| Compound | Symmetry | System | Method | Density of states within about 0.4 eV of the Fermi level [states/eV per atom] |
|---|---|---|---|---|
| Y2Pd3AgAl4 | C222 | Au substituting for Pd (4-fold site), 1 in 9 | DFT-r2SCAN | 0.562 |